{"compound": "K1 Mg1 Sb1", "space_group": "P4/nmm", "method": "PBEsol", "D_calc [g/cm^3]": 3.28, "energy relative to competing phases [meV per atom]": -119}
{"compound": "BaVN2", "space_group": "Cmce", "method": "r2SCAN+rVV10", "theoretical electronic band gap [eV]": 0.3}